First-principles data

When Zn2InAl (R-3m, No. 166) is calculated with r2SCAN, the permittivity at 633 nm (ε1) is -26 and the permittivity at 633 nm (ε2) is 41. When Ti7WN8 (Fm-3m, No. 225) is calculated with HSE06, the computed band gap is 0.00 eV. When CoAl2 (Fd-3m, No. 227) is calculated with r2SCAN, the reflectance (450 nm) is 44 %, the reflectance (550 nm) is 46 %, the reflectance (633 nm) is 52 % and the reflectance (650 nm) is 53 %. We ran r2SCAN on Ca2In3Ge2 (Cmmm) and found that its mean Bader charge (Ca) is 1.36 e, its mean Bader charge (In) is -0.23 e and its mean Bader charge (Ge) is -1.01 e. We ran r2SCAN on NbRuGa (P-62m, No. 189) and found that its mean interband ε2 from 800 to 2500 nm is 21. When NaScPuBr6 (P-31c, No. 163) is calculated with r2SCAN+U, the electrons per atom (filled shells, Sc 3d) is 1.6, the electrons per atom (filled shells, Pu 6d) is 1.5, the electrons per atom (filled shells, Pu 5f) is 5.7, the band centre from the valence band top (filled shells, Pu 5f) is -0.95 eV, the electrons per atom (filled shells, Br 4p) is 5.4 and the band centre from the valence band top (filled shells, Br 4p) is -4.58 eV. When Cu2MgO3 (Pmmn) is calculated with r2SCAN, the field gradient Vzz (Cu) is -7.56 ×10²¹ V/m², the field gradient's asymmetry (Cu) is 0.38, the quadrupole coupling size (Cu) is 40.2 MHz, the highest NQR line (Cu) is 20.6 MHz, the field gradient Vzz (Mg) is -1.57 ×10²¹ V/m² and the field gradient's asymmetry (Mg) is 0.40. When LaYO3 (C2, No. 5) is calculated with r2SCAN, the r2SCAN gap without the coupling is 3.79 eV. When Ni2NbGa (P6_3/mmc, No. 194) is calculated with r2SCAN, the electrons per atom (filled shells, Ga 4p) is 2.6 and the band centre from the Fermi level (filled shells, Ga 4p) is -3.56 eV. When Fe2IrGa (P4/mmm, No. 123) is calculated with r2SCAN, the elastic constant (C11) is 264 GPa, the elastic constant (C12) is 193 GPa, the elastic constant (C13) is 158 GPa, the elastic constant (C33) is 297 GPa, the elastic constant (C44) is 105 GPa and the elastic constant (C66) is 120 GPa. We ran r2SCAN on MgRu3B4 (Cmcm, No. 63) and found that its states at the Fermi level per eV per atom of its element (Ru 4d) is 0.70 and its states at the Fermi level per eV per atom of its element (B 2p) is 0.15. We ran r2SCAN+U on MgMn4O8 (C2/m, No. 12) and found that its nearest neighbours (Mn–O) is 1.87 Å and its nearest neighbours (Mg–O) is 1.95 Å.